DFT results

With r2SCAN+rVV10//rev-vdW-DF2, we obtain for Ru(hfac)(CO)2 adsorbed on Ru(0001) (hfac: hexafluoroacetylacetonate) (remark: the same calculation in rev-vdW-DF2 missed its lab check) a ΔE_f (vs. Ru(s), CH4(g), H2O(g), HF(g), H2(g)) of 10.97 eV.
With rev-vdW-DF2//r2SCAN+rVV10, we obtain for GeH4 adsorbed on a free monolayer of WSe2 (coverage 0.66 per nm², intact) (remark: not checked against measurements) an adsorption energy, defined as E(adsorbate/surface) − E(surface) − E(free adsorbate) of -0.18 eV.
With transition-state theory on rev-vdW-DF2//r2SCAN+rVV10, we obtain for the reaction O-H* + Hf(NMe2)4 → O-Hf(NMe2)3* + HNMe2 (Hf(NMe2)4 = tetrakis(dimethylamido)hafnium) at a full inhibitor layer of (dimethylamino)trimethylsilane (bound by SiMe3(NMe2) + H* → SiC3H9* + C2H7N; 2.5 per nm²) on amorphous HfO2 film surface with an areal OH density of 6.7/nm² (1.19 nm² supercell, gas pressure 10 Pa) (remark: not checked against measurements; a surface atom is drawn up, over an unknown barrier; one patch of a glass that a learned potential made; the top may be a constrained point on the way into the layer; with estimated vibrations) a log10 of net reaction events per site per second at 150 °C, disregarding competing reactions of -16.4, a log10 of net reaction events per site per second at 250 °C, disregarding competing reactions of -14.3 and a log10 of net reaction events per site per second at 350 °C, disregarding competing reactions of -12.9.
With HSE06 on r2SCAN geometries, we obtain for a Zn atom (bonded to 5 O at 1.97 to 2.43 Å) in melt-quenched amorphous InGaZnO4 (quench rate 270 K/ps) (melt-quench model no. 7, without defects) (remark: such values missed their lab check; a learned potential made the glass) a ⁶⁷Zn quadrupolar coupling constant C_Q of 19.5 MHz.